Simulation summary

orthorhombic Cu₂Mn₂O₇ (Fdd2, #43)
functional: r2SCAN+U
formation energy from the elements: -1.07 eV per atom

monoclinic C₆H₁₄Cl₂N₂O₂Pt (Pc, #7)
functional: HSE
calculated minimum direct band gap: 4.44 eV
calculated band gap with SOC: 4.15 eV
calculated SOC-corrected minimum direct gap: 4.20 eV